Calculated properties

Lu3Ge4 [Cmcm] (r2SCAN structure, axes a < b < c) was studied in r2SCAN meta-GGA, where its ballistic conductance per unit area across the (111) plane equals 0.307 ×10¹⁵ S/m².
Within r2SCAN meta-GGA, tetragonal Au₃Cd₅ [I4/mcm] (r2SCAN-optimized geometry) is found to have a ballistic conductance per unit area across the (001) plane of 0.356 ×10¹⁵ S/m², a ballistic conductance per unit area across the (100) plane of 0.334 ×10¹⁵ S/m², a ballistic conductance per unit area across the (110) plane of 0.308 ×10¹⁵ S/m², a ballistic conductance per unit area across the (101) plane of 0.341 ×10¹⁵ S/m² and a ballistic conductance per unit area across the (111) plane of 0.341 ×10¹⁵ S/m².
tetragonal Cu₂As [P4/nmm] (r2SCAN-optimized geometry) was studied in HSE06 hybrid DFT, where its ballistic conductance per unit area across the (001) plane equals 0.576 ×10¹⁵ S/m², its ballistic conductance per unit area across the (100) plane equals 0.760 ×10¹⁵ S/m², its ballistic conductance per unit area across the (110) plane equals 0.759 ×10¹⁵ S/m², its ballistic conductance per unit area across the (101) plane equals 0.703 ×10¹⁵ S/m² and its ballistic conductance per unit area across the (111) plane equals 0.729 ×10¹⁵ S/m².
Within TASK, δ-TaN (remark: not checked against measurements; the lattice has imaginary phonons at 295 K in one or more functionals) is found to have a ballistic conductance per unit area across the (001) plane of 1.48 ×10¹⁵ S/m², a ballistic conductance per unit area across the (110) plane of 1.65 ×10¹⁵ S/m², a ballistic conductance per unit area across the (111) plane of 1.69 ×10¹⁵ S/m² and an average Sharvin conductance per unit area over all plane orientations of 1.62 ×10¹⁵ S/m².
kotulskite (PdTe) [P6₃/mmc] (r2SCAN-optimized geometry) was studied in r2SCAN+SOC, where its ballistic conductance per unit area across the (0001) plane equals 0.823 ×10¹⁵ S/m², its ballistic conductance per unit area across the (101̄0) plane equals 0.557 ×10¹⁵ S/m², its ballistic conductance per unit area across the (112̄0) plane equals 0.581 ×10¹⁵ S/m² and its ballistic conductance per unit area across the (101̄1) plane equals 0.620 ×10¹⁵ S/m².
Within r2SCAN meta-GGA, CaPdSn2 [Cmcm] (r2SCAN structure, axes a < c < b) is found to have a ballistic conductance per unit area across the (111) plane of 0.416 ×10¹⁵ S/m².
Within r2SCAN+SOC, cubic Sc₂Pd [Fd3̄m] (r2SCAN-optimized geometry) (remark: it has a gap, or nearly one, in some functional, so may be no metal) is found to have a ballistic conductance per unit area across the (001) plane of 0.120 ×10¹⁵ S/m², a ballistic conductance per unit area across the (110) plane of 0.118 ×10¹⁵ S/m² and a ballistic conductance per unit area across the (111) plane of 0.121 ×10¹⁵ S/m².
C14 Laves phase KAu2 [P63/mmc] (r2SCAN structure) was studied in r2SCAN meta-GGA, where its ballistic conductance per unit area across the (0001) plane equals 0.306 ×10¹⁵ S/m², its ballistic conductance per unit area across the (101̄0) plane equals 0.334 ×10¹⁵ S/m², its ballistic conductance per unit area across the (112̄0) plane equals 0.350 ×10¹⁵ S/m² and its ballistic conductance per unit area across the (101̄1) plane equals 0.379 ×10¹⁵ S/m².